First-principles data

Crystal & Space group & System & Theory & Remark & Result \\
\hline
wurtzite BeO & P63mc, no. 186 & Be vacancy defect adjacent to Be-site Li, in its lowest form at each charge & HSE06 hybrid DFT & the pair may not be bound; not checked against measurements & lowest diagonal component of the elastic dipole tensor in its principal axes, for charge state -2 and a Fermi level at the valence band edge (positive if it swells the crystal) -1.1 eV; middle of the three eigenvalues of the elastic dipole P, charge state q = -2, Fermi level pinned at the VBM, P > 0 for expansion 20.4 eV; highest elastic dipole principal value for the defect with charge -2, Fermi level at the top of the valence band (expansion positive) 20.5 eV \\
zinc-blende AlAs & F-43m, no. 216 & Ga interstitial migration, path: the lowest for long-range travel, charge +1 & HSE06 hybrid DFT & not checked against measurements & lowest principal component of the activation elastic dipole tensor, transition state minus the orientation average of the ground state (positive if the crystal expands) -4.0 eV; ΔP_2 (ΔP_1 ≤ ΔP_2 ≤ ΔP_3), principal values of the saddle-point elastic dipole minus the orientation-averaged ground-state dipole, positive = expansive 0.0 eV; maximum eigenvalue of the elastic dipole difference P_saddle − ⟨P_gs⟩, with ⟨ ⟩ the average over orientations (positive = expansive) 14.6 eV \\